DFT results

With HSE06 hybrid DFT, we obtain for the Sb_{Si}-Bi_{Si} associate in Si (total magnetization (μB): 1 for q = +1, 0 for q = 0) (remark: it has rearranged away from the named sites; the pair isn't bound at some charges; one vibration describes it poorly; from an extrapolated curve; such values missed their lab check) a Huang–Rhys factor for lattice relaxation after the charge-state change +1 → 0, evaluated in charge state 0 of 31. Calculations on the P_{Si}-P_{Si} associate in low quartz (SiO2) (total magnetization (μB): 0 for q = +2, 1 for q = +1) with r2SCAN meta-GGA (remark: one charge is never the lowest (negative U); the pair isn't bound at some charges; one vibration describes it poorly; from an extrapolated curve; such values missed their lab check) yield a Huang–Rhys factor for lattice relaxation after the charge-state change +2 → +1, evaluated in charge state +1 of 110. With HISS, we obtain for H_{i} in cubic ZnS (total magnetization (μB): 0 for q = +1, 1 for q = 0) (remark: a lower electronic state was found; one charge is never the lowest (negative U); one vibration describes it poorly; such values missed their lab check) a Huang–Rhys factor for lattice relaxation after the charge-state change 0 → +1, evaluated in charge state +1 of 130, an effective harmonic phonon energy of the q = +1 potential energy curve in the +1/0 configuration coordinate diagram of 28 meV and an effective harmonic phonon energy of the q = 0 potential energy curve in the +1/0 configuration coordinate diagram of 28 meV. Calculations on the V_{O}-Ca_{Ga} associate in beta-Ga2O3 (with the O site 3-coordinated by Ga (⟨d⟩ = 1.91 Å) and the Ga site 6-coordinated by O (⟨d⟩ = 2.00 Å), net spin moment 0 μ_B at q = +1, 1 μ_B at q = 0) with DD-r2SCAN (remark: one charge is never the lowest (negative U); one vibration describes it poorly; such values missed their lab check) yield a Huang–Rhys factor for lattice relaxation after the charge-state change 0 → +1, evaluated in charge state +1 of 100, an effective harmonic phonon energy of the q = +1 potential energy curve in the +1/0 configuration coordinate diagram of 19 meV and an effective harmonic phonon energy of the q = 0 potential energy curve in the +1/0 configuration coordinate diagram of 24 meV. With HISS, we obtain for interstitial O next to interstitial O in InGaZnO4 in P2/m (with its cations ordered, net spin 0 μB at charge 0 and 1 μB at charge -1, in a metastable form at charge 0) (remark: a lower electronic state was found; it has rearranged away from the named sites; one charge is never the lowest (negative U); the pair isn't bound at some charges; one vibration describes it poorly; such values missed their lab check) a Huang–Rhys factor for lattice relaxation after the charge-state change -1 → 0, evaluated in charge state 0 of 94, an effective harmonic phonon energy of the q = 0 potential energy curve in the 0/-1 configuration coordinate diagram of 35 meV and an effective harmonic phonon energy of the q = -1 potential energy curve in the 0/-1 configuration coordinate diagram of 38 meV. With HSE06 hybrid DFT, we obtain for V_{Ge} in alpha-quartz GeO2 (total magnetization (μB): 1 for q = -3, 0 for q = -4) (remark: one charge is never the lowest (negative U); an unsure charge correction; one vibration describes it poorly; from an extrapolated curve; such values missed their lab check) a Huang–Rhys factor for lattice relaxation after the charge-state change -4 → -3, evaluated in charge state -3 of 140. With DD-r2SCAN, we obtain for S_{O} in rutile SnO2 (spin magnetic moments of 0 and 1 μB in charge states +6 and +5, respectively, metastable in charge state +5) (remark: it has rearranged away from the named sites; one charge is never the lowest (negative U); the same atoms are lower as another defect; an unsure charge correction; one vibration describes it poorly; from an extrapolated curve; such values missed their lab check) a Huang–Rhys factor for lattice relaxation after the charge-state change +6 → +5, evaluated in charge state +5 of 110. With r2SCAN meta-GGA, we obtain for Mg on Si's site next to interstitial H in β-Si3N4 in P63/m (net spin 1 μB at charge -2 and 0 μB at charge -3) (remark: one charge is never the lowest (negative U); it has rearranged away from the named sites; the pair isn't bound at some charges; one vibration describes it poorly; such values missed their lab check) a Huang–Rhys factor for lattice relaxation after the charge-state change -3 → -2, evaluated in charge state -2 of 34, an effective harmonic phonon energy of the q = -2 potential energy curve in the -2/-3 configuration coordinate diagram of 50 meV, a Huang–Rhys factor for lattice relaxation after the charge-state change -2 → -3, evaluated in charge state -3 of 19 and an effective harmonic phonon energy of the q = -3 potential energy curve in the -2/-3 configuration coordinate diagram of 96 meV.